First-principles data

Within r²SCAN, CoIn2SiO6 (space group R3) (on the lattice of CoIn2GeO6) is found to have a magnetic moment of 0.30 μB/atom. Within SG4, Mg<sub>2</sub>TiAl (space group P4/mmm, No. 123) is found to have a lowest optical phonon at the zone centre (negative if imaginary) of 222.9 cm⁻¹.